Cd3Sn2MgSe6 (P4mm) / r²SCAN (remark: doubtful: the average over energy may be far from the value at the Fermi level itself, and can even change the other way) / DOS near E_F (about ±0.4 eV): 0.139 states/eV per atom
RbLiTa2O6 (Pmm2) / LDA / CBM effective mass: 0.46 mₑ